Computed values

Within r2SCAN, an O atom (bonded to 2 Ga and 2 Zn; 2.70 Å from the defect) at an O vacancy holding one H (charge +1; as H on metal; the missing O was bonded to 1 In and 3 Zn; nearest metals Zn at 1.9 Å, Zn at 1.9 Å, Zn at 2.3 Å, In at 2.4 Å and Ga at 3.6 Å) in non-crystalline InGaZnO₄ formed by cooling at 270 kelvin per picosecond (remark: such values missed their lab check; a learned potential made the glass) is found to have a quadrupole coupling C_Q of ¹⁷O of -2.57 MHz and a field-gradient asymmetry η of 0.77.
An O atom (bonded to 1 In and 2 Ga at 1.81 to 2.09 Å) in amorphous In-Ga-Zn oxide (In:Ga:Zn = 1:3:2) (defect-free, quenched sample 4) was studied in r2SCAN (remark: such values missed their lab check; a learned potential made the glass), where its quadrupole coupling C_Q of ¹⁷O equals 5.91 MHz and its field-gradient asymmetry η equals 0.46.
An O atom (bonded to 2 In, 1 Ga and 1 Zn; 3.24 Å from the defect) at interstitial H (charge +1; as a hydroxyl; nearest metals Zn at 2.6 Å, In at 2.6 Å, In at 2.6 Å, Zn at 3.0 Å and Ga at 3.0 Å) in amorphous In-Ga-Zn oxide (In:Ga:Zn = 2:1:1) was studied in LAK on r²SCAN geometries (remark: such values missed their lab check; a learned potential made the glass), where its quadrupole coupling C_Q of ¹⁷O equals -3.68 MHz.
Within HSE06 on r²SCAN geometries, an O atom (of a hydroxyl; neighbours Ga at 1.85 Å (which has 4 O), Ga at 2.16 Å (5 O); H at 0.985 Å; 0.99 Å from the defect) at an O vacancy holding two H (charge +2; as one H on metal and a hydroxyl; the missing O was bonded to 3 Ga; nearest metals Ga at 1.8 Å, Ga at 1.8 Å, Ga at 2.6 Å, Ga at 3.1 Å and Ga at 3.5 Å) in a-Ga₂O₃ (remark: such values missed their lab check; a learned potential made the glass) is found to have a quadrupole coupling C_Q of ¹⁷O of 8.02 MHz and a field-gradient asymmetry η of 0.31.
An O atom (bonded to 2 In and 1 Ga; 3.96 Å from the defect) at an O vacancy holding one H (charge -1; as H on metal; the missing O was bonded to 2 In and 1 Ga; nearest metals Ga at 1.6 Å, In at 1.9 Å, In at 2.3 Å, In at 3.2 Å and Zn at 3.3 Å) in a-In–Ga–Zn–O with cation ratio In:Ga:Zn = 1:2:1 was studied in r2SCAN (remark: such values missed their lab check; a learned potential made the glass; metals trap two of the electrons, and in HSE06 such forms are almost never as stable as charge +1), where its quadrupole coupling C_Q of ¹⁷O equals 5.59 MHz and its field-gradient asymmetry η equals 0.60.